Q: What does r²SCAN-D4//ωB97X-D3(BJ) give for gaseous RhS⁺ (quintet, cation of: rhodium monosulfide) (remark: the singlet is spin-contaminated, so the true gap may differ much)?
A: The E(singlet) − E(quintet) is 0.48 eV.

Task: estimate the r²SCAN-D4//ωB97X-D3(BJ) result for gaseous MoSF⁻ (quintet, anion of: fluorosulfidomolybdenum) (remark: the singlet is spin-contaminated, so the true gap may differ much; a ground state's spin is unsure).
Answer: E(singlet) − E(quintet) 0.54 eV

Task: estimate the PBE0-D3(BJ)//ωB97X-D3(BJ) result for gaseous IrFCl⁺ (quintet, cation of: chlorofluoroiridium) (remark: the singlet is spin-contaminated, so the true gap may differ much).
Answer: E(singlet) − E(quintet) 0.59 eV

Q: What does r²SCAN-D4//ωB97X-D3(BJ) give for gaseous RuI3⁺ (quintet, cation of: ruthenium triiodide) (remark: the singlet is spin-contaminated, so the true gap may differ much; a ground state's spin is unsure)?
A: The E(singlet) − E(quintet) is 0.34 eV.